PdAuGa (P-62m) by r2SCAN meta-GGA => Pd 4d partial density of states at the Fermi level per eV per Pd atom 0.12, Au 5d partial density of states at the Fermi level per eV per Au atom 0.050, Ga 4s partial density of states at the Fermi level per eV per Ga atom 0.074, Ga 4p partial density of states at the Fermi level per eV per Ga atom 0.22
Li4PuO4 (C2/m) by r2SCAN+U => minimum Li–O interatomic distance 1.89 angstrom, minimum Pu–O interatomic distance 2.15 angstrom
TlCr2PaO8 (C2/m) by r2SCAN meta-GGA => E_f -2.30 eV per atom
Ni3Fe2Sb(PO4)6 (R3) by r2SCAN+U => EFG Vzz (Sb) 0.03 ×10²¹ V/m²
K2ReOCl5 (Pnma) by r2SCAN+rVV10 => B0 20 GPa
Ba7Ga10 (R-3m) by r2SCAN meta-GGA => net magnetization 0.04 Bohr magnetons per atom
Ta3Nb3Ru2 (Immm) by r2SCAN meta-GGA => worst-axis ρ0λ 20.4 ×10⁻¹⁶ Ω m²
NpO2(SeO3) (P2_1/m) by r2SCAN+rVV10 => modulus of the Np atomic spin moment with SO coupling 0.72 μ_B